DFT results

At the r2SCANh level, Sn4GeTe4Se in R3m shows a magnetic moment of 0.0 μB per atom. At the r2SCAN level, Fe2DySiC in Cmcm (remark: 4f moments left out) shows a magnetic moment of 0.0 μB per atom. According to r2SCANh, ZnLi2GeO4 in Pmn2_1 has a magnetic moment of 0.0 μB per atom. According to r2SCAN+U, Li4CoF7 in F-43m has a magnetic moment of 0.0 μB per atom. At the vdW-DF-cx level, BiThSb in P4/nmm shows a magnetic moment of 0.0 μB per atom. According to HSE06+D3, wurtzite BeTe in P63mc has a magnetic moment of 0.0 μB per atom. According to r2SCAN, Zn4BeS5 in I-4m2 has a magnetic moment of 0.0 μB per atom. At the PBEsol level, Tc3Nb2Ca in P4/mmm shows a magnetic moment of 0.0 μB per atom. At the r2SCAN level, Cu5Pd7Y in Imm2 shows a magnetic moment of 0.0 μB per atom. At the r2SCAN level, ordered AgIn0.5Ga0.5TeSe in C2 shows a magnetic moment of 0.0 μB per atom. At the r2SCAN level, NdB in Cmcm (remark: 4f moments left out) shows a magnetic moment of 0.0 μB per atom. According to r2SCAN+rVV10, Er3CuGeS7 in P63 (remark: 4f moments left out) has a magnetic moment of 0.0 μB per atom. At the HSE06+D3 level, TlHClF in Ima2 shows a magnetic moment of 0.0 μB per atom. At the HSE06 level, Ba5In4Te4S7 in Imm2 shows a magnetic moment of 0.0 μB per atom. At the r2SCAN level, CdZn3Se4 in I-42m shows a magnetic moment of 0.0 μB per atom. At the r2SCAN level, α-BaZn2As2 in Pnma shows a magnetic moment of 0.0 μB per atom. At the r2SCAN level, TlMn2Se4 in P2/m shows a magnetic moment of 1.0 μB per atom. According to r2SCAN, Rb3O in P6_3/mcm has a magnetic moment of 0.0 μB per atom. At the r2SCAN+rVV10 level, Sc2MoO6 in P321 shows a magnetic moment of 0.0 μB per atom. According to r2SCAN, Sn2Lu in Cmcm has a magnetic moment of 0.0 μB per atom. According to r2SCAN+U, CaCoTiP3O12 in R3c has a magnetic moment of 0.0 μB per atom. According to r2SCAN, Ga7AgCa2 in P-4m2 has a magnetic moment of 0.0 μB per atom. At the r2SCAN level, AlPd2 in Pnma shows a magnetic moment of 0.0 μB per atom. According to HSEsol, GaLaTe2 in Cmcm has a magnetic moment of 0.0 μB per atom. At the r2SCAN+rVV10 level, Tl5Sb10As3S22 in P1 shows a magnetic moment of 0.0 μB per atom. According to r2SCAN, TiV2O4 in Fd-3m has a magnetic moment of 0.0 μB per atom. At the r2SCAN+U level, In2MnF6 in Pnma shows a magnetic moment of 0.0 μB per atom. At the r2SCAN+rVV10 level, In2C3N6 in R-3c shows a magnetic moment of 0.0 μB per atom. According to r2SCAN+U, Cu3Mo2O10H2 in P-1 (remark: the magnetic order is undecided) has a magnetic moment of 0.2 μB per atom. At the r2SCAN level, SiC2N4 in Pn-3m shows a magnetic moment of 0.0 μB per atom. At the r2SCAN level, B19 IrW in Pmma shows a magnetic moment of 0.0 μB per atom. According to r2SCAN, Pd2BaP2 in I4/mmm has a magnetic moment of 0.0 μB per atom.